First-principles data

Mn<sub>4</sub>O<sub>5</sub> (P2/c) / r²SCAN / volume: 11.3 A^3/atom
Cs<sub>2</sub>SeF<sub>6</sub> (Fm-3m) / HSE / calculated band gap E<sub>g</sub>: 5.74 eV
Tl<sub>2</sub>Cd<sub>3</sub>Te<sub>4</sub> (I-42d) / r2SCAN+rVV10 / magnetic moment per atom: 0.00 μB/atom
K<sub>2</sub>PdBr<sub>2</sub>Cl<sub>2</sub> (Cmmm) / r2SCAN+rVV10 / magnetic moment per atom: 0.00 μB/atom